At the HSE06+SOC level, electrons in Bi4GeTe7 (space group P-3m1) shows a Seebeck coefficient at 300 K and a carrier concentration of 1e+18 cm⁻³ of -71 uV/K, a Seebeck coefficient at 300 K and a carrier concentration of 1e+19 cm⁻³ of -100 uV/K and a Seebeck coefficient at 300 K and a carrier concentration of 1e+20 cm⁻³ of -57 uV/K. According to HSE06+SOC, electrons in Tl2GeS3 (space group P-1) has a Seebeck coefficient at 300 K and a carrier concentration of 1e+18 cm⁻³ of -483 uV/K, a Seebeck coefficient at 300 K and a carrier concentration of 1e+19 cm⁻³ of -291 uV/K, a Seebeck coefficient at 300 K and a carrier concentration of 1e+20 cm⁻³ of -142 uV/K and a Seebeck coefficient at 300 K and a carrier concentration of 1e+21 cm⁻³ of -62 uV/K. According to HSE06+SOC, p-type conduction in rutile PtO₂ has a Seebeck coefficient at 300 K and a carrier concentration of 1e+18 cm⁻³ of 523 uV/K, a Seebeck coefficient at 300 K and a carrier concentration of 1e+19 cm⁻³ of 327 uV/K, a Seebeck coefficient at 300 K and a carrier concentration of 1e+20 cm⁻³ of 146 uV/K and a Seebeck coefficient at 300 K and a carrier concentration of 1e+21 cm⁻³ of 53 uV/K. At the HSE06+SOC level, p-type conduction in CaRh₂Ge₂ (space group I4/mmm) shows a Seebeck coefficient at 300 K and a carrier concentration of 1e+18 cm⁻³ of 0 uV/K, a Seebeck coefficient at 300 K and a carrier concentration of 1e+19 cm⁻³ of 0 uV/K, a Seebeck coefficient at 300 K and a carrier concentration of 1e+20 cm⁻³ of 0 uV/K and a Seebeck coefficient at 300 K and a carrier concentration of 1e+21 cm⁻³ of 0 uV/K. At the r²SCAN+SOC level, conduction electrons in BaTaS₃ (space group P6₃/mmc) (remark: The undoped crystal's own electrons and holes change the coefficient by 10 μV/K or more up to 10²¹ per cm³ at 300 K, up to 10²¹ at 600 K and up to 10²¹ at 900 K, and the second set's often at heavier doping and lower temperature too. Those values, of which some even have their sign reversed, hang on the overlap, and on giving electrons and holes the same relaxation time. r2SCAN can close a real gap) shows a Seebeck coefficient at 300 K and a carrier concentration of 1e+18 cm⁻³ of 0 uV/K, a Seebeck coefficient at 300 K and a carrier concentration of 1e+19 cm⁻³ of 0 uV/K, a Seebeck coefficient at 300 K and a carrier concentration of 1e+20 cm⁻³ of 1 uV/K and a Seebeck coefficient at 300 K and a carrier concentration of 1e+21 cm⁻³ of 12 uV/K. At the HSE06+SOC level, electrons in SrCrO4 (space group P21/c) (remark: The electrons are so heavy that they may hop rather than move in bands, which the calculation assumes) shows a Seebeck coefficient at 300 K and a carrier concentration of 1e+18 cm⁻³ of -802 uV/K, a Seebeck coefficient at 300 K and a carrier concentration of 1e+19 cm⁻³ of -604 uV/K, a Seebeck coefficient at 300 K and a carrier concentration of 1e+20 cm⁻³ of -406 uV/K and a Seebeck coefficient at 300 K and a carrier concentration of 1e+21 cm⁻³ of -210 uV/K. At the r²SCAN+SOC level, p-type conduction in Ba₂(C₃O₃N₃)(OCN) (space group P1̄) (remark: The holes are so heavy that they may hop rather than move in bands, which the calculation assumes) shows a Seebeck coefficient at 300 K and a carrier concentration of 1e+18 cm⁻³ of 754 uV/K, a Seebeck coefficient at 300 K and a carrier concentration of 1e+19 cm⁻³ of 556 uV/K, a Seebeck coefficient at 300 K and a carrier concentration of 1e+20 cm⁻³ of 357 uV/K and a Seebeck coefficient at 300 K and a carrier concentration of 1e+21 cm⁻³ of 153 uV/K. At the r²SCAN+SOC level, conduction electrons in AgZnGaSe₃ (space group Cm) (remark: The undoped crystal's own electrons and holes change the coefficient by 10 μV/K or more up to 10¹⁸ per cm³ at 900 K, and the second set's often at heavier doping and lower temperature too. Those values hang on the gap, and on giving electrons and holes the same relaxation time. r2SCAN usually makes a gap too narrow. HSE06 gives these bands a gap of 1.14 eV) shows a Seebeck coefficient at 300 K and a carrier concentration of 1e+18 cm⁻³ of -214 uV/K, a Seebeck coefficient at 300 K and a carrier concentration of 1e+19 cm⁻³ of -74 uV/K and a Seebeck coefficient at 300 K and a carrier concentration of 1e+20 cm⁻³ of -23 uV/K. At the HSE06+SOC level, conduction electrons in Bi₂Se₃ (space group C2/m) shows a Seebeck coefficient at 300 K and a carrier concentration of 1e+18 cm⁻³ of -363 uV/K, a Seebeck coefficient at 300 K and a carrier concentration of 1e+19 cm⁻³ of -180 uV/K and a Seebeck coefficient at 300 K and a carrier concentration of 1e+20 cm⁻³ of -58 uV/K. At the r²SCAN+SOC level, p-type conduction in PtF₄ (space group Fdd2) (remark: The undoped crystal's own electrons and holes change the coefficient by 10 μV/K or more up to 10¹⁸ per cm³ at 900 K, and the second set's often at heavier doping and lower temperature too. Those values hang on the gap, and on giving electrons and holes the same relaxation time. r2SCAN usually makes a gap too narrow. HSE06 gives these bands a gap of 3.33 eV; The holes are so heavy that they may hop rather than move in bands, which the calculation assumes) shows a Seebeck coefficient at 300 K and a carrier concentration of 1e+18 cm⁻³ of 802 uV/K, a Seebeck coefficient at 300 K and a carrier concentration of 1e+19 cm⁻³ of 604 uV/K, a Seebeck coefficient at 300 K and a carrier concentration of 1e+20 cm⁻³ of 405 uV/K and a Seebeck coefficient at 300 K and a carrier concentration of 1e+21 cm⁻³ of 204 uV/K. According to HSE06+SOC, conduction electrons in Be₂GeSiAs₄ (space group I4̄) has a Seebeck coefficient at 300 K and a carrier concentration of 1e+18 cm⁻³ of -347 uV/K, a Seebeck coefficient at 300 K and a carrier concentration of 1e+19 cm⁻³ of -165 uV/K and a Seebeck coefficient at 300 K and a carrier concentration of 1e+20 cm⁻³ of -51 uV/K. At the HSE06+SOC level, electrons in Sc2S3 (space group P-1) shows a Seebeck coefficient at 300 K and a carrier concentration of 1e+18 cm⁻³ of -632 uV/K, a Seebeck coefficient at 300 K and a carrier concentration of 1e+19 cm⁻³ of -433 uV/K, a Seebeck coefficient at 300 K and a carrier concentration of 1e+20 cm⁻³ of -237 uV/K and a Seebeck coefficient at 300 K and a carrier concentration of 1e+21 cm⁻³ of -55 uV/K. According to HSE06+SOC, holes in Ag3Sc(AsO4)2 (space group C2/m) (remark: The holes are so heavy that they may hop rather than move in bands, which the calculation assumes) has a Seebeck coefficient at 300 K and a carrier concentration of 1e+18 cm⁻³ of 757 uV/K, a Seebeck coefficient at 300 K and a carrier concentration of 1e+19 cm⁻³ of 559 uV/K, a Seebeck coefficient at 300 K and a carrier concentration of 1e+20 cm⁻³ of 360 uV/K and a Seebeck coefficient at 300 K and a carrier concentration of 1e+21 cm⁻³ of 161 uV/K. According to HSE06+SOC, p-type conduction in Pb₂B₂O₅ (space group P1) has a Seebeck coefficient at 300 K and a carrier concentration of 1e+18 cm⁻³ of 660 uV/K, a Seebeck coefficient at 300 K and a carrier concentration of 1e+19 cm⁻³ of 462 uV/K, a Seebeck coefficient at 300 K and a carrier concentration of 1e+20 cm⁻³ of 267 uV/K and a Seebeck coefficient at 300 K and a carrier concentration of 1e+21 cm⁻³ of 85 uV/K. According to HSE06+SOC, conduction electrons in HgGeSe (space group P3m1) has a Seebeck coefficient at 300 K and a carrier concentration of 1e+18 cm⁻³ of -363 uV/K, a Seebeck coefficient at 300 K and a carrier concentration of 1e+19 cm⁻³ of -244 uV/K, a Seebeck coefficient at 300 K and a carrier concentration of 1e+20 cm⁻³ of -86 uV/K and a Seebeck coefficient at 300 K and a carrier concentration of 1e+21 cm⁻³ of -27 uV/K. At the HSE06+SOC level, conduction electrons in Ag₂CdSnTe₄ (space group I4̄2m) shows a Seebeck coefficient at 300 K and a carrier concentration of 1e+18 cm⁻³ of -164 uV/K, a Seebeck coefficient at 300 K and a carrier concentration of 1e+19 cm⁻³ of -73 uV/K and a Seebeck coefficient at 300 K and a carrier concentration of 1e+20 cm⁻³ of -56 uV/K. According to HSE06+SOC, p-type conduction in WMoSe₄ (space group Cmm2) has a Seebeck coefficient at 300 K and a carrier concentration of 1e+18 cm⁻³ of 495 uV/K, a Seebeck coefficient at 300 K and a carrier concentration of 1e+19 cm⁻³ of 302 uV/K, a Seebeck coefficient at 300 K and a carrier concentration of 1e+20 cm⁻³ of 147 uV/K and a Seebeck coefficient at 300 K and a carrier concentration of 1e+21 cm⁻³ of 41 uV/K. According to HSE06+SOC, conduction electrons in KScS₂ (space group R3̄m) has a Seebeck coefficient at 300 K and a carrier concentration of 1e+18 cm⁻³ of -565 uV/K, a Seebeck coefficient at 300 K and a carrier concentration of 1e+19 cm⁻³ of -368 uV/K, a Seebeck coefficient at 300 K and a carrier concentration of 1e+20 cm⁻³ of -181 uV/K and a Seebeck coefficient at 300 K and a carrier concentration of 1e+21 cm⁻³ of -54 uV/K. At the r²SCAN+SOC level, electrons in MgSO4·H2O (space group C2/c) shows a Seebeck coefficient at 300 K and a carrier concentration of 1e+18 cm⁻³ of -406 uV/K, a Seebeck coefficient at 300 K and a carrier concentration of 1e+19 cm⁻³ of -215 uV/K and a Seebeck coefficient at 300 K and a carrier concentration of 1e+20 cm⁻³ of -70 uV/K. At the HSE06+SOC level, conduction electrons in X1-Lu₂SiO₅ shows a Seebeck coefficient at 300 K and a carrier concentration of 1e+18 cm⁻³ of -393 uV/K, a Seebeck coefficient at 300 K and a carrier concentration of 1e+19 cm⁻³ of -203 uV/K and a Seebeck coefficient at 300 K and a carrier concentration of 1e+20 cm⁻³ of -63 uV/K. According to HSE06+SOC, conduction electrons in pyrite-type MgTe₂ has a Seebeck coefficient at 300 K and a carrier concentration of 1e+18 cm⁻³ of -431 uV/K, a Seebeck coefficient at 300 K and a carrier concentration of 1e+19 cm⁻³ of -247 uV/K, a Seebeck coefficient at 300 K and a carrier concentration of 1e+20 cm⁻³ of -150 uV/K and a Seebeck coefficient at 300 K and a carrier concentration of 1e+21 cm⁻³ of -57 uV/K. According to HSE06+SOC, holes in AgAl3As2Se2 (space group P-4m2) has a Seebeck coefficient at 300 K and a carrier concentration of 1e+18 cm⁻³ of 526 uV/K, a Seebeck coefficient at 300 K and a carrier concentration of 1e+19 cm⁻³ of 339 uV/K, a Seebeck coefficient at 300 K and a carrier concentration of 1e+20 cm⁻³ of 189 uV/K and a Seebeck coefficient at 300 K and a carrier concentration of 1e+21 cm⁻³ of 73 uV/K. According to r²SCAN+SOC, p-type conduction in PbZrO₃ (space group P4mm) has a Seebeck coefficient at 300 K and a carrier concentration of 1e+18 cm⁻³ of 509 uV/K, a Seebeck coefficient at 300 K and a carrier concentration of 1e+19 cm⁻³ of 313 uV/K, a Seebeck coefficient at 300 K and a carrier concentration of 1e+20 cm⁻³ of 134 uV/K and a Seebeck coefficient at 300 K and a carrier concentration of 1e+21 cm⁻³ of 40 uV/K. According to r²SCAN+SOC, p-type conduction in elpasolite Cs₂LiYCl₆ has a Seebeck coefficient at 300 K and a carrier concentration of 1e+18 cm⁻³ of 729 uV/K, a Seebeck coefficient at 300 K and a carrier concentration of 1e+19 cm⁻³ of 531 uV/K, a Seebeck coefficient at 300 K and a carrier concentration of 1e+20 cm⁻³ of 335 uV/K and a Seebeck coefficient at 300 K and a carrier concentration of 1e+21 cm⁻³ of 147 uV/K.